DFT results

[RPBE ΔSCF on r²SCAN+rVV10 geometries] adsorbate-free Mo(110), surface Mo atom (bonded to 10 Mo, and to N of the adsorbate; 0.2 Å above the adsorbate-free surface's top heavy atom) beside intact adsorbed HfCp(NMe2)3, coverage 0.89 × 10¹⁴ cm⁻² (remark: its lab check passed, but had no case like this; partly dissociated, with a bond stretched by over 18%): EB(Mo 3d5/2) (EF = 0, calibrated to one experimental line) = 227.76 eV, molybdenum 3d5/2 core-electron binding energy shift (ΔCEBE) from the same level in the substrate = -0.14 eV
[RPBE ΔSCF on r²SCAN+rVV10 geometries] Ir(111), with a quarter layer of O in fcc hollows (2×2), Mo atom (bonded to O and 4 Cl, and to O of the surface) of intact adsorbed MoOCl4, coverage 0.98 per nm² (remark: its lab check passed, but had no case like this; its calibration, in a metal, may not carry over; at best metastable, as a reacted form is lower; less sure for a transition metal in a compound): EB(Mo 3d5/2) (EF = 0, calibrated to one experimental line) = 229.67 eV
[HSE06 ΔSCF on r²SCAN+rVV10 geometries] clean m-ZrO₂(1̄11), Mo atom (bonded to O and 4 Cl, and to O of the surface) of intact adsorbed MoOCl4, coverage 0.75 × 10¹⁴ cm⁻² (remark: its lab check passed, but had no case like this; partly dissociated, with a bond stretched by over 18%; its calibration, in a metal, may not carry over; less sure, as electrons probably drifted into a level that the hole pulls down; functionals disagree widely; less sure for a transition metal in a compound): binding energy Eb of the molybdenum 3d5/2 level with respect to the vacuum level of the surface without adsorbates (calibrated to one measured line) = 238.60 eV
[HSE06 ΔSCF on r²SCAN+rVV10 geometries] bare hexagonal La₂O₃(0001) surface, Mo atom (bonded to 6 F, and to O of the surface) of intact adsorbed MoF6, coverage 0.83 × 10¹⁴ cm⁻² (remark: its lab check passed, but had no case like this; partly dissociated, with a bond stretched by over 18%; its calibration, in a metal, may not carry over; at best metastable, as a reacted form is lower; a bond of the surface opens; a little less sure, as it converged slowly; functionals disagree widely; less sure for a transition metal in a compound): binding energy Eb of the molybdenum 3d5/2 level with respect to the vacuum level of the surface without adsorbates (calibrated to one measured line) = 239.59 eV